Computed values

W<sub>2</sub>Fe<sub>21</sub>B<sub>6</sub> [Fm-3m, No. 225]; r2SCAN; N(E<sub>F</sub>) with SOC: 0.44 per eV per atom; atomisation energy per atom including spin-orbit effects: 5.25 eV atom⁻¹
Ta<sub>3</sub>WMn<sub>2</sub> [P4/mmm, No. 123]; r2SCAN; N(E<sub>F</sub>) with SOC: 0.64 per eV per atom; atomisation energy per atom including spin-orbit effects: 6.17 eV atom⁻¹
Pd<sub>6</sub>Au<sub>5</sub>In [Cmmm, No. 65]; r2SCAN; N(E<sub>F</sub>) with SOC: 0.30 per eV per atom
half-Heusler YAuSn [F-43m, No. 216]; r2SCAN; N(E<sub>F</sub>) with SOC: 0.03 per eV per atom
Sc<sub>8</sub>Pd<sub>2</sub>Pt [C2/m, No. 12]; r2SCAN; N(E<sub>F</sub>) with SOC: 0.70 per eV per atom
Mg<sub>5</sub>Bi [Cmmm, No. 65]; r2SCAN; N(E<sub>F</sub>) with SOC: 0.40 per eV per atom
SrAu<sub>3</sub>Ge [P4/nmm, No. 129]; r2SCAN; N(E<sub>F</sub>) with SOC: 0.42 per eV per atom
K2Pd3Tl [R-3m]; r2SCAN; N(E<sub>F</sub>) with SOC: 0.28 per eV per atom